Calculated properties

SCAN+rVV10 predicts that the neutral Te self-interstitial (Te_i) in Pb7S3Se3Te in P1 (28-atom cell, from the pure elements) (remark: doubtful: it includes the strain energy of another functional's geometry) has an E_f of 1.95 eV. PBEsol predicts that a neutral Ir-site vacancy (V_Ir) in Al6CuIr in P4/mmm (32-atom cell, from the pure elements) has an E_f of 2.09 eV. SevenNet-l3i5 (machine-learned potential) predicts that a neutral O-site vacancy (V_O) (next to 1 Pb and 2 Ti) in O4PbTi in I41md (24-atom cell, from the pure elements) (remark: doubtful: the cell's symmetry or starting geometry may have kept it from a lower structure) has an E_f of 1.00 eV. r2SCAN+rVV10 gives a neutral Ti-site vacancy (V_Ti) (15-fold site) in Ni2Si3Ti3 in Cmcm (48-atom cell, from the pure elements) an E_f of 3.72 eV.